Calculated properties

## gas-phase silyl group transfer between AlH(CH₃)₂ and Si₂H₆ producing AlH(SiH₃)(CH₃) and SiH₃CH₃
CCSD(T)//ωB97X-D3(BJ) results
remark: not checked against measurements
enthalpy change of the reaction at 298 K: 0.9 kJ mol⁻¹

## gas-phase reaction SiH2F2 → SiHF + HF
RPBE//PBE0-D3(BJ) results
remark: not checked against measurements
reaction enthalpy ΔrH at T = 298 K: 308.7 kJ mol⁻¹

## the gas-phase protolysis Rh(cod)Cp + HCl → Rh(cod)Cl + CpH, cod: 1,5-cyclooctadiene
r2SCAN-D4//ωB97X-D3(BJ) results
remark: the same calculation in ωB97M-V missed its lab check on transition metals' reaction enthalpies
enthalpy change of the reaction at 298 K: 73.4 kJ mol⁻¹

## gas-phase reaction N(CH3)3 → CH3N(CH2)CH3 + H
RPBE//PBE0-D3(BJ) results
remark: not checked against measurements
reaction enthalpy ΔrH at T = 298 K: 353.5 kJ mol⁻¹

## gas-phase reaction ZrCp(NMe2)3 + NH3 → ZrCp(NH2)(NMe2)2 + HNMe2
PBE0-D3(BJ) results
remark: not checked against measurements
reaction enthalpy ΔHr at T = 298 K: 3.7 kJ mol⁻¹
reaction entropy at a temperature of 298 K and a pressure of 1 bar: 26 J/(mol K)

## gas-phase formation of Zn(C₂H₅)(HCOO) and C₂H₆ from Zn(C₂H₅)₂ and HCOOH by protonolysis
r2SCAN-D4//ωB97X-D3(BJ) results
enthalpy change of the reaction at 298 K: -139.2 kJ mol⁻¹

## gas-phase ligand exchange via proton transfer WCl₅ + (CH₃)₃CNH₂ → W((CH₃)₃CNH)Cl₄ + HCl
PW6B95-D3(BJ)//ωB97X-D3(BJ) results
remark: the same calculation in ωB97M-V missed its lab check on transition metals' reaction enthalpies; strong spin-orbit coupling is left out
enthalpy change of the reaction at 298 K: -28.5 kJ mol⁻¹

## the gas-phase reaction GeMe3(NHEt) → GeHMe3 + HN=CHMe
PBE0-D3(BJ) results
remark: not checked against measurements
reaction enthalpy ΔHr at T = 298 K: 105.1 kJ mol⁻¹
reaction entropy at a temperature of 298 K and a pressure of 1 bar: 154 J/(mol K)

## gas-phase oxidative addition IrCp(CO) + CH4 → IrH(CH3)Cp(CO)
PBE0-D3(BJ)//ωB97X-D3(BJ) results
remark: the same calculation in ωB97M-V missed its lab check on transition metals' reaction enthalpies; strong spin-orbit coupling is left out
enthalpy change of the reaction at 298 K: -158.0 kJ mol⁻¹

## gas-phase reaction B(OiPr)3 + NH3 → B(NH2)(OiPr)2 + iPrOH
r2SCAN-D4//PBE0-D3(BJ) results
remark: not checked against measurements
reaction enthalpy ΔHr at T = 298 K: 40.9 kJ mol⁻¹

## gas-phase reaction Hf(OiPr)4 → HfH(OiPr)3 + Me2CO
PBE0-D3(BJ) results
remark: not checked against measurements
reaction enthalpy ΔHr at T = 298 K: 210.6 kJ mol⁻¹
reaction entropy at a temperature of 298 K and a pressure of 1 bar: 175 J/(mol K)

## MoOCl₄ + SiH₂Cl₂ → MoH(O)Cl₃ + SiHCl₃ (gas-phase ligand exchange)
CCSD(T)//ωB97X-D3(BJ) results
remark: not checked against measurements
enthalpy change of the reaction at 298 K: -43.8 kJ mol⁻¹

## gas-phase reaction Al(EtCp)I2 → Al(EtCp)I + I
CCSD(T)//PBE0-D3(BJ) results
remark: not checked against measurements
reaction enthalpy ΔrH at T = 298 K: 314.8 kJ mol⁻¹

## gas-phase reaction SiH3(OiPr) → SiH4 + Me2CO
ωB97M-V//PBE0-D3(BJ) results
remark: not checked against measurements
reaction enthalpy ΔHr at T = 298 K: 130.9 kJ mol⁻¹
reaction Gibbs energy, ΔrG, at T = 298 K and p = 1 bar: 89 kJ mol⁻¹
reaction Gibbs energy, ΔrG, at T = 500 K and p = 1 bar: 60 kJ mol⁻¹
reaction Gibbs energy, ΔrG, at T = 700 K and p = 1 bar: 31 kJ mol⁻¹

## gas-phase silyl group transfer between RhCl(CO)₂ and Si₂H₆ producing Rh(SiH₃)(CO)₂ and SiH₃Cl
ωB97M-V//ωB97X-D3(BJ) results
remark: not checked against measurements
enthalpy change of the reaction at 298 K: -65.9 kJ mol⁻¹
Gibbs free energy of reaction at 100 °C and 1 bar: -65.7 kJ mol⁻¹
Gibbs free energy of reaction at 200 °C and 1 bar: -65.2 kJ mol⁻¹
Gibbs free energy of reaction at 300 °C and 1 bar: -64.6 kJ mol⁻¹
Gibbs free energy of reaction at 400 °C and 1 bar: -63.9 kJ mol⁻¹

## gas-phase reaction Ir(iPr-amd)(chd) + H2 → IrH(chd) + HiPr-amd, chd: 1,3-cyclohexadiene, iPr-amd: N,N'-diisopropylacetamidinato
PBE0-D3(BJ) results
remark: not checked against measurements
reaction enthalpy ΔHr at T = 298 K: 148.4 kJ mol⁻¹
reaction entropy at a temperature of 298 K and a pressure of 1 bar: 81 J/(mol K)

## gas-phase oxidative addition Mo(CH2CHCH2)Cp(CO) + HI → MoH(CH2CHCH2)CpI(CO)
PBE0-D3(BJ)//ωB97X-D3(BJ) results
remark: the same calculation in ωB97M-V missed its lab check on transition metals' reaction enthalpies
enthalpy change of the reaction at 298 K: -137.3 kJ mol⁻¹

## the gas-phase reaction La(OEt)3 + H2O → La(OH)(OEt)2 + EtOH
PBE0-D3(BJ) results
remark: not checked against measurements
reaction enthalpy ΔHr at T = 298 K: 8.6 kJ mol⁻¹
reaction entropy at a temperature of 298 K and a pressure of 1 bar: 18 J/(mol K)

## the gas-phase reaction Al(iBu)3 → AlH(iBu)2 + Me2C=CH2
PBE0-D3(BJ) results
remark: not checked against measurements
reaction enthalpy ΔHr at T = 298 K: 115.3 kJ mol⁻¹
reaction entropy at a temperature of 298 K and a pressure of 1 bar: 183 J/(mol K)

## gas-phase reaction Zr(NHMe)(NMe2)3 → ZrH(NMe2)3 + HN=CH2
CCSD(T)//PBE0-D3(BJ) results
remark: not checked against measurements
reaction enthalpy ΔHr at T = 298 K: 190.8 kJ mol⁻¹

## gas-phase oxidative addition RhCp + NH3 → RhH(NH2)Cp
r2SCAN-D4//ωB97X-D3(BJ) results
remark: the same calculation in ωB97M-V missed its lab check on transition metals' reaction enthalpies
enthalpy change of the reaction at 298 K: -165.8 kJ mol⁻¹

## gas-phase reaction HfCl4 + Si(NH2)4 → Hf(NH2)Cl3 + SiCl(NH2)3, second reactant: a molecular model of an amino group; surface modeled: silicon nitride
PBE0-D3(BJ)//ωB97X-D3(BJ) results
remark: not checked against measurements; the pair has a much lower bound form, so the molecule may stay on the site instead
enthalpy change of the reaction at 298 K: 33.3 kJ mol⁻¹

## gas-phase reaction Ni(iPr-dad)2 → Ni(iPr-dad) + iPr-dad, iPr-dad: 1,4-diisopropyl-1,4-diazabutadiene
r2SCAN+rVV10//PBE0-D3(BJ) results
remark: not checked against measurements; a ground state's spin is unsure
reaction enthalpy ΔrH at T = 298 K: 289.7 kJ mol⁻¹

## the gas-phase reaction AlHBr2 → AlHBr + Br
ωB97M-V//PBE0-D3(BJ) results
remark: not checked against measurements
reaction enthalpy ΔrH at T = 298 K: 418.4 kJ mol⁻¹

## the gas-phase reaction Al(hfac)Cl2 → AlCl2 + hfac, hfac: hexafluoroacetylacetonate
CCSD(T)//PBE0-D3(BJ) results
remark: not checked against measurements
reaction enthalpy ΔrH at T = 298 K: 574.2 kJ mol⁻¹

## gas-phase reaction HfI4 + cyclo[OSiH2OSiH2OSiH2] → Hf(OSiH2OSiH2OSiH2I)I3, second reactant: a molecular model of a siloxane ring of three Si; surface modeled: silica
PBE0-D3(BJ)//ωB97X-D3(BJ) results
remark: not checked against measurements; the new group bends back onto the metal, which a surface may not allow; the bond is only partly broken in the product
enthalpy change of the reaction at 298 K: -26.8 kJ mol⁻¹

## gas-phase silyl group transfer between MoO₂Br₂ and SiHCl₃ producing MoO₂(SiCl₃)Br and HBr
CCSD(T)//ωB97X-D3(BJ) results
remark: not checked against measurements; a species has a lower, rearranged form
enthalpy change of the reaction at 298 K: 122.3 kJ mol⁻¹

## the gas-phase reaction VF4 + NH3 → VF3(NH2) + HF
ωB97M-V//PBE0-D3(BJ) results
remark: not checked against measurements
reaction enthalpy ΔHr at T = 298 K: 45.4 kJ mol⁻¹
reaction Gibbs energy, ΔrG, at T = 298 K and p = 1 bar: 44 kJ mol⁻¹
reaction Gibbs energy, ΔrG, at T = 500 K and p = 1 bar: 43 kJ mol⁻¹
reaction Gibbs energy, ΔrG, at T = 700 K and p = 1 bar: 40 kJ mol⁻¹

## gas-phase reaction Ir(MeCp)(cod) → Ir(cyclo[CH2CH2CHCHCH2CHCHCH])(MeCp) + H, cod: 1,5-cyclooctadiene
ωB97M(2)//PBE0-D3(BJ) results
remark: not checked against measurements
reaction enthalpy ΔrH at T = 298 K: 385.6 kJ mol⁻¹

## gas-phase reaction Al(MeCp)Cl2 → Al(MeCp)Cl + Cl
ωB97M-V//PBE0-D3(BJ) results
remark: not checked against measurements
reaction enthalpy ΔrH at T = 298 K: 482.2 kJ mol⁻¹

## gas-phase oxidative addition Ir(C2H4)Cp + H2O → IrH(C2H4)Cp(OH)
r2SCAN-D4//ωB97X-D3(BJ) results
remark: the same calculation in ωB97M-V missed its lab check on transition metals' reaction enthalpies
enthalpy change of the reaction at 298 K: -95.6 kJ mol⁻¹

## gas-phase reaction NiI2 + H2 → NiHI + HI
r2SCAN-D4//PBE0-D3(BJ) results
remark: not checked against measurements
reaction enthalpy ΔHr at T = 298 K: 170.7 kJ mol⁻¹